Task: estimate the r2SCAN meta-GGA result for an O atom (bonded to 3 In and 1 Zn; 3.56 Å from the defect) at an O vacancy holding two H (charge 0; as two H on metals; the missing O was bonded to 3 In and 1 Zn; nearest metals In at 1.8 Å, Zn at 2.0 Å, In at 2.2 Å, In at 2.6 Å and Ga at 3.5 Å) in amorphous InGaZnO4 (remark: such values missed their lab check; a learned potential made the glass; includes a lasting rearrangement of the glass).
Answer: nuclear quadrupole coupling constant C_Q of ¹⁷O -1.80 MHz and EFG asymmetry parameter η 0.89